Formula  Symmetry  Case  Theory  Remark  Result
SiBrCl3(ads) → SiCl3(ads) + Br(ads) on HfSi(210) (Si termination, b < c < a setting)  -  -  harmonic transition-state theory on optB88-vdW//rev-vdW-DF2  the same calculation in rev-vdW-DF2 missed its lab check on barriers; the path may rise further; only an estimate, as no saddle converged  log₁₀ of the forward rate constant kf (s⁻¹) at 200 °C 11.0; log₁₀ of the forward rate constant kf (s⁻¹) at 300 °C 11.3; log₁₀ of the forward rate constant kf (s⁻¹) at 400 °C 11.5; log10 kb (s⁻¹ per site, unit coverages) at 300 °C -8.8; log10 of the reactive uptake coefficient per gas-surface collision at T = 300 °C 0.0
bare Ru(0001)  -  band of the Ti-Cl stretch of Cl bonded to Ti (mixed with the symmetric Ru-Ti stretch of Ti bonded to Cl and three Ru; one mode per cell) at the reacting site after the step TiCl2* → TiCl* + Cl* (earlier: TiCl4 dissociates at its bond to Cl, then the fragment gives Cl to the face), 1.0 nm² cell  PBEsol  not checked against measurements; the product may have lower forms  per-cell infrared absorption intensity for light polarized normal to the surface 59 km/mol
gas-phase ion-pair formation e⁻ + ZnMe2(NCMe) → ZnMe(NCMe)⁺ + CH3⁻ + e⁻  -  NCMe: acetonitrile  CCSD(T)//ωB97X-D3(BJ)  not checked against measurements  Eth (thermochemical, 0 K) 7.91 eV
MoF5* on Mo3Si(110) (Si-terminated) with 17.7 Mo per nm² pre-adsorbed  -  1.35 nm² cell  rev-vdW-DF2  an adsorbed state may be short-lived; it may split as it lands  sum of net atomic Bader charges over the adsorbate -1.82 e; Δφ on adsorption 0.95 eV; maximum harmonic vibrational wavenumber of the adsorbate 596 1/cm
rutile germania  P42/mnm, No. 136  aluminum–gallium defect pair (Al(Ge)–Ga(Ge)), charge -1, spin 1/2, about Cs symmetry, nucleus: O with 2 Ge at 1.86 to 1.88 Å and 1 Al at 1.88 Å, 2.6 Å from the atom with the most spin, mean of 2 alike  HSE06  -  smallest-magnitude principal value of the ¹⁷O hyperfine tensor 1.34 MHz; intermediate-magnitude principal value of the ¹⁷O hyperfine tensor 1.45 MHz; largest-magnitude principal value of the ¹⁷O hyperfine tensor -15.5 MHz; core-polarization contribution to the ¹⁷O isotropic hyperfine coupling constant 4.45 MHz
Si2H6* dissociation to 2 SiH3* on the Si termination of NbSi2(10-12), precovered with 13.7 Si per nm²  -  1.53 nm² cell  harmonic transition-state theory on RPBE//rev-vdW-DF2  the layer has a lower arrangement that the search missed  log10 kb (s⁻¹ per site, unit coverages) at 300 °C -7.8; log10 of the reactive uptake coefficient per gas-surface collision at T = 300 °C -16.0
the reaction SiH2I2* → SiH2I* + I* on Si-terminated CoSi2(111) precovered with 6.3 CH2CHCH2 per nm²  -  1.12 nm² cell  RPBE//rev-vdW-DF2  the surface itself rearranges; the search may have missed a lower arrangement of the layer; a lower path may have been missed; no saddle, and the path may rise further; the top lies below the separated reactants or products  E_max(proposed path) − E(gas-phase reactant) 2.61 eV
amorphous In-Ga-Zn oxide (In:Ga:Zn = 3:1:1)  -  Ga atom (bonded to 5 O; to 6 O without the defect; 2.24 Å from the defect) at an O vacancy holding two H (charge +2; as one H on metal and a hydroxyl; the missing O was bonded to 1 In and 2 Ga; nearest metals Ga at 1.9 Å, Ga at 2.2 Å, In at 2.8 Å, In at 3.4 Å and In at 3.5 Å)  HSE06 on r²SCAN geometries  such values missed their lab check; a learned potential made the glass  gallium-71 quadrupolar coupling C_Q 22.3 MHz
α-AlF3(01-12) with one extra AlF3 formula unit  -  reaction Al(dmae)2* + F* + Hdmae(g) → Al(dmae)3* + HF(g) (dmae = 2-dimethylaminoethoxide) at the added Al atom (originally bonded to 5 F), 1.92 nm² cell  rev-vdW-DF2//r²SCAN+rVV10  not checked against measurements  reaction energy of ligand uptake -0.20 eV
4H-SiC  P63mc  Pt on Si's site, 4H polytype, charge -2, spin 1, on the hexagonal site of Si, about C3v symmetry, nucleus: Si with 4 C at 1.80 to 1.90 Å, 3.1 Å from the atom with the most spin, mean of 3 alike  PBEsol on HSE06 geometries  the ground state is unsure; a mean over unlike nuclei or directions; the isotropic part lacks core polarization  isotropic hyperfine interaction with the ²⁹Si nucleus -10.5 MHz; anisotropic part b of the silicon-29 hyperfine interaction (where A∥ = a + 2b) -0.59 MHz
half-monolayer (2×1) phase of O in triply coordinated sites on W(110)  -  Si atom (in SiH3; bonded to 3 H, and to 3 W of the surface) of the adsorbed product of the step SiH3(NiPr2) → SiH3* + NiPr2*, coverage 0.88 per nm²  r²SCAN ΔSCF on r²SCAN+rVV10 geometries  not checked against measurements; the product may have lower forms  Si 2p3/2 CLS (reference: Si bonded to 3 H and N in SiH3(NiPr2) gas, WF of the adsorbate-free surface added) -1.91 eV; initial-state part of the Si 2p3/2 shift (relative to Si bonded to 3 H and N in gaseous SiH3(NiPr2), after adding the adsorbate-free surface's work function) 1.22 eV; final-state (screening) part of the Si 2p3/2 shift (relative to Si bonded to 3 H and N in gaseous SiH3(NiPr2), after adding the adsorbate-free surface's work function) -3.13 eV
C2H5 on acac-precovered Ir(111) (3.1 acac/nm²)  -  1.61 nm² cell, acac: acetylacetonate  rev-vdW-DF2  this method missed its lab check on clean surfaces; the layer rearranges into a higher form than its reference, and a lower one may exist; the layer has a lower arrangement that the search missed; the search may have missed a lower arrangement of the layer  ΔE_form (ref. CH4(g) and H2(g)) 1.42 eV
Ta(110) with 0.8 Cl per nm² on its terrace  -  etch step *TaCl2 + *Cl → TaCl3(g) (the Ta is an adatom, and takes Cl from the terrace), 1.23 nm² cell  RPBE//r²SCAN+rVV10  not checked against measurements  reaction energy with the separated products as the final state 3.79 eV; reaction energy to the most stable adsorbed product state found 0.40 eV; product desorption energy from the most stable adsorption geometry found 3.39 eV
aqueous oxidation of the Si-Si bond of SiF3-SiH2CH3 (a cluster model of carbon-doped silicon) by peracetic acid  -  3 further explicit waters, etchant at 1 mol/L, multistep oxidation  ωB97M-V/SMD//B3LYP-D4  this method missed its lab check  gas-phase electronic energy component of the Gibbs free energy of activation at 25 °C 13.8 kJ mol⁻¹; continuum solvation correction ΔΔG_solv to the free-energy barrier at 25 °C -16.5 kJ mol⁻¹; zero-point vibrational energy (ZPVE) contribution to the Gibbs energy of activation at 25 °C 3.2 kJ mol⁻¹; ΔH‡_thermal (25 °C, excl. ZPE) -1.0 kJ mol⁻¹; entropy term (-TΔS) of the free energy barrier at 25 °C 56.5 kJ mol⁻¹
polar orthorhombic (Pca21) HfO2 with Sr on 6.25% of the cation sites and compensating vacancies on 3.12% of the O sites  -  (111) film at -2% biaxial strain, one quasi-random Hf30Sr2O62 cell, uniform polarization reversal with oxygen crossing the cation planes, through Pbcm  HSE06 on r²SCAN+rVV10 geometries  not checked against measurements  switching barrier Eb 150.8 meV per formula unit
am-Ga2O3  -  Ga atom (with a share of the trapped electrons; neighbours O at 1.89, 1.95 and 2.00 Å; nearest metal Ga at 2.48 Å; 1.83 Å from the defect) at an O vacancy holding one H (charge -1; as H on metal; the missing O was bonded to 3 Ga; nearest metals Ga at 1.5 Å, Ga at 1.8 Å, Ga at 2.2 Å, Ga at 3.3 Å and Ga at 3.4 Å)  LAK on r²SCAN geometries  such values missed their lab check; a learned potential made the glass; metals trap two of the electrons; the sign means little, as η is near 1  gallium-71 quadrupolar coupling C_Q -18.3 MHz; electric field gradient asymmetry parameter 0.96
single F-for-O substitution in an amorphous oxide with cation composition In:Ga:Zn = 3:2:1  -  at an O site originally bonded to Ga at 1.88 Å, Ga at 1.89 Å, In at 2.25 Å, In at 2.29 Å  DD-PBE0  a learned potential made the glass; not checked against measurements; one site in one model  Fermi level, counted upwards from the conduction band minimum, at which the ion takes two electrons and parts into a neutral O vacancy and a distant ion (charge +1) 0.31 eV
Al8SbAs7  F-43m, No. 216  carbon-on-aluminum substitution (C(Al)), an ordered alloy, on the 16e site with 3 As + 1 Sb neighbours at a mean 2.49 Å  HSE06  this method missed its lab check on levels  full width at half maximum of the emission band at 300 K for hole capture at charge 0 0.22 eV
Ta2O5 in non-crystalline form  -  one triplet O2 molecule, at one cell's bottleneck, in a ring of 6 Ta and 6 O atoms, centred 1.22 Å from the nearest atom of the undisturbed glass, closest contact O to O 2.34 Å  r²SCAN+rVV10  a learned potential made the glass; bonds of the glass change; the search can miss sites where the gas takes an electron or reacts  hop length d over the migration barrier 1.4 Å; largest net atomic displacement in the glass network on barrier crossing 1.0 Å; migration energy Em for that individual jump from its shallower side, computed with coarser settings 0.12 eV; activation energy for that single hop out of the deeper well (coarser computational settings) 0.43 eV
zirconium carbide  Fm-3m, No. 225  rhenium diffusion via vacancies, on Zr's site, paired with a vacancy of Zr, rich limits set by the pure elements or spontaneous vacancies, ignoring other compounds  r²SCAN  this method missed its lab check; a lower path may be missing; diffusion in real samples may be far faster  Q with thermal equilibrium vacancies (Zr-rich limit) 11.26 eV; Q with thermal equilibrium vacancies (C-rich limit) 10.11 eV
amorphous SiO2 with free surface OH in reconstructed form, with HCl added at 2.8 per nm²  -  recoil ejection of H2O from the surface, kick along the outward normal to the group H2O as a whole, which has no covalent bonds to the surface and whose O lies 0.83 Å below the highest atom, 1.45 nm² cell at 0 K, one trajectory after a recoil of 1.018 eV  r²SCAN molecular dynamics  may be off, as the trajectory didn't conserve energy well; a learned potential made the glass  kinetic energy of H2O along the surface normal at t = 133.3 fs 0.37 eV; kinetic energy of H2O along the surface normal at t = 158.8 fs 0.31 eV
Ge-doped anatase TiO2 (I41/amd) with 1.56% of the Ti sites substituted (4.6×10²⁰ cm⁻³)  -  periodic array of neutral dopants, at the undoped r2SCAN lattice, no spin-orbit coupling  LAK on r²SCAN geometries  not checked against measurements  impurity scattering potential for electrons (rms matrix element times cell volume) at q = 0.66 Å⁻¹ and 0.12 eV from the conduction band edge 44 eV Å³
baddeleyite (zirconium dioxide)  -  gallium-on-zirconium substitution (Ga(Zr))  HSE06  -  shortest Ga–O bond length, q = -3 2.08 Å; Ga off-site displacement, q = -3 0.17 Å
biaxially strained (−1.5%) clean Si(001)-(2×1)  -  reaction Sn (second layer) + Si (top layer) → Sn (top layer) + Si (second layer) (direct exchange between the top two layers; the two bonded atoms swap places directly, with no adatom or vacancy to help), 2.29 nm² cell  RPBE//r²SCAN+rVV10  not checked against measurements; a bare dimer is flat rather than buckled in some state; a spin crossing wasn't calculated; a structure isn't fully relaxed; its electronic state is in doubt  Ea, largest rise from a local minimum to a saddle point 0.95 eV; E_rev‡, largest minimum-to-saddle rise 1.49 eV